Simulation summary

compound, space group, case, method, remark, log₁₀(N_vac/N_host) for a trapped Cl fraction of 0.5 at T = 100 °C, log₁₀(N_vac/N_host) for a trapped Cl fraction of 0.5 at T = 400 °C, log₁₀(N_vac/N_host) for a trapped Cl fraction of 0.5 at T = 800 °C
RuTi, Pm-3m, Cl trapped at a vacancy of Ru, PBEsol on rescaled r²SCAN geometries, not checked against measurements, -63.5, -35.6, -22.7
AlTiN2, #141, Cl at a vacancy trap on the Al sublattice, RPBE on rescaled r²SCAN geometries, "not checked against measurements; the small cell strains the interstitial, raising its energy; the lone vacancy reconstructs, with one Ti atom moved from its own site to a site of Al", -17.8, -9.7, -5.9